Computed values

compound & system & theory & remark & energy of the substitutional Bi above the most stable state of Bi there [eV] & energy of the pair of substitutional Bi and a vacancy on Rh sites above the most stable state of Bi there [eV] \\
\hline
interphase-boundary diffusion of Bi along coincidence-matched Rh(111)/Al-terminated α-Al2O3(0001) & matched at 3:1 surface cells, rotated by 30°, Al2O3 strained by -2.2% and -2.2% & RPBE & the same calculation in r2SCAN missed its lab check; an idealized interface; the cell's two interfaces act on each other across the thin layer & 0.00 & 0.24 \\